4H-silicon carbide [P6₃mc, hexagonal], fluorine replacing carbon (F_C), 4H, C(h) site, q = +1, F off-center, no phonon–carrier scattering, defect density 1e20 cm⁻³, orientational average / PBEsol (partly with r²SCAN force constants) + T-matrix and Boltzmann transport (remark: the same calculation in r2SCAN missed its lab check on dopants that give free carriers; the defect's scattering is probably a little low; from a small supercell, whose images affect the defect strongly; rough, as an atom is too loosely held to be harmonic) / lattice thermal conductivity κ_L at 200 K: 202 W/(m·K) / lattice thermal conductivity κ_L at 400 K: 106 W/(m·K) / lattice thermal conductivity κ_L at 600 K: 75.9 W/(m·K)
diamond cubic Si [Fd-3m], S on Si's site, charge +1, 1 unpaired electron, no free-carrier scattering, 1e20 defects/cm³ / HSE06 (partly with r²SCAN force constants) + T-matrix and Boltzmann transport (remark: the same calculation in r2SCAN missed its lab check on dopants that give free carriers; leaves out scattering by the defect's spin or reorientation; from a small supercell, whose images affect the defect strongly) / lattice thermal conductivity κ_L at 200 K: 89.1 W/(m·K) / lattice thermal conductivity κ_L at 400 K: 52.6 W/(m·K) / lattice thermal conductivity κ_L at 600 K: 38.5 W/(m·K)
monoclinic hafnia [P2₁/c, monoclinic], lithium replacing hafnium (Li_Hf), q = -3, defect density 1×10²⁰ cm⁻³, without phonon-carrier scattering, orientational average / r²SCAN + T-matrix and Boltzmann transport (remark: this method missed its lab check on dopants that give free carriers; the defect's scattering is probably a little low; the host's anharmonic force constants fit less well than usual; rough, as an atom is too loosely held to be harmonic) / lattice thermal conductivity κ_L at 200 K: 12.8 W/(m·K) / lattice thermal conductivity κ_L at 400 K: 7.44 W/(m·K) / lattice thermal conductivity κ_L at 600 K: 5.41 W/(m·K)
rutile stannic oxide [P4₂/mnm, tetragonal], Sn vacancy, q = -4, defect density 1×10²⁰ cm⁻³, without phonon-carrier scattering, orientational average / HSE06 (partly with r²SCAN force constants) + T-matrix and Boltzmann transport (remark: the same calculation in r2SCAN missed its lab check on dopants that give free carriers; the defect's scattering is probably a little low; the change in the bonds probably reaches beyond the atoms calculated; a lower structure may have been missed; this charge state may not be the stable one) / lattice thermal conductivity κ_L at 200 K: 33.4 W/(m·K) / lattice thermal conductivity κ_L at 400 K: 20.0 W/(m·K) / lattice thermal conductivity κ_L at 600 K: 14.6 W/(m·K)
diamond (carbon), substitutional palladium atom (Pd_C), q = -1, S = 3/2, without phonon–carrier scattering, n_def = 1×10²⁰ cm⁻³ / PBEsol (partly with r²SCAN force constants) + T-matrix and Boltzmann transport (remark: the same calculation in r2SCAN missed its lab check on dopants that give free carriers; leaves out scattering by the defect's spin or reorientation; from a small supercell, whose images affect the defect strongly) / lattice thermal conductivity κ_L at 200 K: 685 W/(m·K) / lattice thermal conductivity κ_L at 400 K: 467 W/(m·K) / lattice thermal conductivity κ_L at 600 K: 411 W/(m·K)
alpha-Al2O3 [R-3c], Ga on Al's site, charge -2, Ga relaxed off the site, no free-carrier scattering, 1e20 defects/cm³, averaged over directions / HSE06 (partly with r²SCAN force constants) + T-matrix and Boltzmann transport (remark: the same calculation in r2SCAN missed its lab check on dopants that give free carriers; the defect's scattering is probably a little low; may not be converged in the phonon mesh) / lattice thermal conductivity κ_L at 200 K: 40.4 W/(m·K) / lattice thermal conductivity κ_L at 400 K: 19.4 W/(m·K) / lattice thermal conductivity κ_L at 600 K: 13.6 W/(m·K)
β-Ga2O3 [C2/m], Zn on Ga's site, tetrahedral Ga site, charge -1, no free-carrier scattering, 1e20 defects/cm³, averaged over directions / HSE06 (partly with r²SCAN force constants) + T-matrix and Boltzmann transport (remark: the same calculation in r2SCAN missed its lab check on dopants that give free carriers; the defect's scattering is probably a little low) / lattice thermal conductivity κ_L at 200 K: 25.3 W/(m·K) / lattice thermal conductivity κ_L at 400 K: 11.3 W/(m·K) / lattice thermal conductivity κ_L at 600 K: 7.37 W/(m·K)
alpha-gallium(III) nitride, fluorine at an interstitial site (Fᵢ), q = -1, defect density 1×10²⁰ cm⁻³, without phonon-carrier scattering, orientational average / PBEsol (partly with r²SCAN force constants) + T-matrix and Boltzmann transport (remark: the same calculation in r2SCAN missed its lab check on dopants that give free carriers; the defect's scattering is probably a little low) / lattice thermal conductivity κ_L at 200 K: 238 W/(m·K) / lattice thermal conductivity κ_L at 400 K: 116 W/(m·K) / lattice thermal conductivity κ_L at 600 K: 77.7 W/(m·K)